Computed values

According to PBEsol, NbSiC₂(112̄0) surface (P6₃mc, #186) (t_film = 8.0 Å) has a γ_surf of 1.92 J m-2. At the PBE+D4 level, a freestanding sheet of ordered InTe₀.₅Se₀.₅ (R3m, #160) (2L) (remark: doubtful) shows an ionization potential of 5.06 eV. According to HSE06@PBE, WSeTe (P-6m2) has a theoretical width of the largest electronic gap close to E_F of 1.004 eV and a theoretical gap between the highest occupied and lowest unoccupied levels of 1.004 eV. At the PBEsol level, the (001) surface of MgC2 (I4/mmm) (11.3 Å film) shows an electron affinity of 4.33 eV.